compound & symmetry & method & result & experimental value \\
\hline
rhombohedral CNI & R3m & r2SCAN+D4 & total magnetic moment per atom 0.00 μ_B/atom & - \\
tetragonal Ba$_{2}$PbTiO$_{5}$ & P4mm & r2SCANh & formation energy -2.72 eV per atom & - \\
orthorhombic Cs$_{3}$LiPb$_{4}$ & Cmcm & r2SCAN & ρ$_{calc}$ 5.14 g cm⁻³; energy above the convex hull of competing phases 59 meV atom⁻¹; cohesive energy 2.21 eV per atom & - \\
tetragonal Sr$_{2}$Bi$_{5}$O$_{8}$Cl$_{3}$ & P4/mmm & r2SCAN+rVV10 & total magnetic moment per atom 0.00 μ_B/atom & - \\
rhombohedral double perovskite La$_{2}$NiMnO$_{6}$ & - & r2SCAN & formation energy -2.84 eV per atom & - \\
trigonal FePd$_{5}$H & P3 & r2SCAN & total magnetic moment per atom 0.65 μ_B/atom & - \\
AuF3 & P6122 & r2SCAN+rVV10 & bulk modulus K 32 GPa & - \\
tetragonal NiReF$_{6}$ & I4/m & r2SCAN+U & ρ$_{calc}$ 5.17 g cm⁻³; energy above the convex hull of competing phases -51 meV atom⁻¹ & - \\
CaTh2Ni2 & P63/mmc & r2SCAN+rVV10 & total magnetic moment per atom 0.12 μ_B/atom & - \\
Heusler Pd$_{2}$MnSn & - & r2SCAN & largest local moment 4.21 μB; magnetization 0.78 T; absolute spin polarisation at the Fermi level 10 % & ordered moment 4.2 μB (for Mn), saturation moment per atom 1.05 μB \\
tetragonal NpPt$_{2}$Si$_{2}$ & I4/mmm & r2SCAN & formation energy -0.96 eV per atom & - \\
rhombohedral Li$_{5}$DyS$_{4}$ & R3m & a learned potential, on a structure that the potential relaxed and DFT didn't & MLIP-relaxed volume (no DFT relaxation) 17.94 Å³/atom; MLFF formation energy E$_{form}$ of the MLFF-optimised structure without DFT re-optimisation -1.738 eV per atom; MLIP energy above competing phases (MLIP-relaxed structure, no DFT relaxation) 45 meV atom⁻¹ & - \\
tetragonal AgSi$_{2}$BP$_{4}$ & I$\bar{4}$2m & HSEsol & computed E$_{gap}$ 1.48 eV & - \\
trigonal CaZn$_{2}$Bi$_{2}$ & P$\bar{3}$m1 & r2SCAN+rVV10 & V/N 26.9 Å³/atom & - \\
monoclinic CoCrO(AsO$_{4}$) & C2/c & r2SCAN+U & ρ$_{calc}$ 4.76 g cm⁻³ & - \\
tetragonal ThGeO$_{4}$ & P4/nbm & r2SCAN & ρ$_{calc}$ 8.08 g cm⁻³; energy above the convex hull of competing phases 30 meV atom⁻¹; cohesive energy 6.52 eV per atom & ThGeO4 (scheelite (α), I41/a): density 7.98 g/cm³ (directly measured density) \\